First-principles data

2-atom Cu nanocluster on the CH3-capped Si(111) surface, one CH3 per top Si atom, lowest-energy structure found, unreacted with the surface by HSE06+D3(BJ)//r2SCAN+rVV10 (remark: the same calculation in r2SCAN+rVV10 missed its lab check; an atom lies within the surface; may include a change of the surface itself; the lowest form lies wholly beneath the top layer; a much lower form may have been missed; the flat form isn't level) => Eb = [n E_adatom/slab − E_cluster/slab − (n − 1) E_slab]/n 0.05 eV, detachment energy of one atom to an isolated adatom 0.09 eV, energy released per atom on forming the adsorbed cluster from free gas-phase atoms (positive if exothermic) 1.86 eV
a 4-atom Mg cluster on bare monoclinic HfO2(-111), lowest form found, unreacted with the surface by HSE06+D3(BJ)//r2SCAN+rVV10 (remark: the same calculation in r2SCAN+rVV10 missed its lab check; rests on an intact structure that is metastable against reacting with the surface; the flat form isn't level) => Eb = [n E_adatom/slab − E_cluster/slab − (n − 1) E_slab]/n 0.23 eV
antimony cluster (n = 4) on a monolayer MoTe2 support, lowest-energy structure found, unreacted with the surface by r2SCAN+rVV10 (remark: this method missed its lab check) => Eb = [n E_adatom/slab − E_cluster/slab − (n − 1) E_slab]/n 2.01 eV, detachment energy of one atom to an isolated adatom 3.35 eV, energy released per atom on forming the adsorbed cluster from free gas-phase atoms (positive if exothermic) 2.41 eV, energy cost of dividing into two surface-bound clusters with 2 and 2 atoms 3.23 eV
Bi cluster with 6 atoms on Al(111), lowest-energy structure found, unreacted with the surface by PBEsol (remark: the same calculation in r2SCAN+rVV10 missed its lab check) => Eb = [n E_adatom/slab − E_cluster/slab − (n − 1) E_slab]/n -0.09 eV, detachment energy of one atom to an isolated adatom -0.15 eV, energy released per atom on forming the adsorbed cluster from free gas-phase atoms (positive if exothermic) 3.14 eV, energy cost of dividing into two surface-bound clusters with 4 and 2 atoms -0.02 eV, energy cost of dividing into two surface-bound clusters with 3 and 3 atoms -0.01 eV